Calculated properties

diamond cubic Si (space group Fd-3m), Ga on Si's site next to Ga on Si's site, charge -1, spin 1/2, about D3d symmetry, nucleus: Si with 4 Si at 2.34 to 2.36 Å, 3.88 Å from the atom with the most spin, mean of 12 alike / r2SCAN on HSE06 geometries (remark: the isotropic part lacks core polarization) / isotropic ²⁹Si hyperfine coupling a: 0.72 MHz / axial ²⁹Si hyperfine coupling b (A∥ = a + 2b): 0.18 MHz